Within r²SCAN+rVV10, a C atom (bonded to 3 H and Si; one of 3 alike) of intact adsorbed SiMe3(OH) on (-111)-oriented monoclinic HfO2 after surface hydroxylation (2.3 × 10¹⁴ terminal and 2.3 × 10¹⁴ bridging OH groups/cm²) (coverage 0.76 per nm²) is found to have a bond length d(C-H) of 1.09 Å, a bond length d(C-Si) of 1.86 Å and a height z (z = 0 at the top heavy atom of the adsorbate-free surface) of 2.1 Å.